First-principles data

r2SCAN run on Cu₁₅Ni₂Sr₂ (R3̄m) finished: G = 48 GPa, Young's modulus of elasticity = 126 GPa
r2SCAN run on Pb₈Mn₁₁ (Pnma) finished: G = 19 GPa, Young's modulus of elasticity = 51 GPa
r²SCAN+U+rVV10 run on serpentine Ni₃Ge₂O₉H₄ (P31m) finished: G = 27 GPa, Young's modulus of elasticity = 72 GPa
r²SCAN+rVV10 run on BiO₂ (C2/c) finished: G = 52 GPa, Young's modulus of elasticity = 132 GPa
r2SCAN run on Nb₆Li₃O₁₁ (P3̄m1) finished: G = 66 GPa, Young's modulus of elasticity = 168 GPa
r2SCAN run on Cu2CdSnS4 (Pmn21) finished: G = 25 GPa, Young's modulus of elasticity = 68 GPa
r2SCAN run on BeNiP (F4̄3m) finished: G = 23 GPa, Young's modulus of elasticity = 65 GPa
r²SCAN+U run on Mo₃CoK₄O₁₂ (P1̄) finished: G = 13 GPa, Young's modulus of elasticity = 35 GPa
r2SCAN run on L21 InTiCu₂ finished: G = 53 GPa, Young's modulus of elasticity = 141 GPa
r2SCAN run on Pd₄SrSi₄ (I4/m) finished: G = 41 GPa, Young's modulus of elasticity = 110 GPa
r2SCAN run on GaMn₆ScGe₅ (P6̄m2) finished: G = 92 GPa, Young's modulus of elasticity = 224 GPa
r2SCAN run on Y₃AsS₂ (P3̄m1) finished: G = 57 GPa, Young's modulus of elasticity = 141 GPa
r2SCAN run on Ti₃CdN₂ (P6₃/mmc) finished: G = 107 GPa, Young's modulus of elasticity = 264 GPa
r2SCAN run on NiSr₂Ge₃ (Fmmm) finished: G = 42 GPa, Young's modulus of elasticity = 102 GPa
r2SCAN run on ThAs (Fm-3m) finished: G = 51 GPa, Young's modulus of elasticity = 132 GPa
r2SCAN run on Ba2Ag5Al5 (Cmmm) finished: G = 36 GPa, Young's modulus of elasticity = 91 GPa
r2SCAN run on TaPrO₄ (I4₁/amd) finished: G = 40 GPa, Young's modulus of elasticity = 109 GPa
r2SCAN run on Sn₃Zr₅C (P6₃/mcm) finished: G = 77 GPa, Young's modulus of elasticity = 190 GPa
r²SCAN+rVV10 run on SnAu₂ZnTe₃S (Cc) finished: G = 12 GPa, Young's modulus of elasticity = 32 GPa
r²SCAN+rVV10 run on Cr₃Ta₃N (Fd3̄m) finished: G = 144 GPa, Young's modulus of elasticity = 366 GPa
r2SCAN run on CuPd₆Sb (Fm3̄m) finished: G = 36 GPa, Young's modulus of elasticity = 102 GPa
r²SCAN+rVV10 run on CdIn2SnAs4 (I-42m) finished: G = 27 GPa, Young's modulus of elasticity = 70 GPa
r2SCAN run on Ag₂GeTeS₂ (Cc) finished: G = 15 GPa, Young's modulus of elasticity = 38 GPa
r2SCAN run on PbPdEr (P6̄2m) finished: G = 41 GPa, Young's modulus of elasticity = 108 GPa